Q: What does r2SCAN+rVV10 give for monolayer Sb2Te3 on TiSe2?
A: The unrelaxed work of separation W_sep is 0.273 J/m2, the height of the monolayer above the substrate surface is 3.401 Å, the WF of the contact is 5.523 eV and the shift of the vacuum level caused by the 2D overlayer is -0.547 eV.

Q: What does r2SCAN with HSE06 band edges give for a ScRh3/β-Ga2O3(100) stack (remark: this method failed its lab check)?
A: The n-SBH is 0.29 eV and the p-SBH is 3.90 eV.

Q: What does r2SCAN+rVV10 with HSE06 band edges give for hexagonal AlB2(0001) on top of cubic Mg2Sn(111) (remark: this method failed a lab check: a barrier's change between two metals on one substrate)?
A: The n-SBH is 0.17 eV and the p-SBH is -0.13 eV.

Q: What does r2SCAN+rVV10 with HSE06 band edges give for hexagonal NiSb(10-10) on top of orthorhombic GeAsSe(001) (remark: this method failed a lab check: a barrier's change between two metals on one substrate)?
A: The n-SBH is 0.85 eV and the p-SBH is 1.43 eV.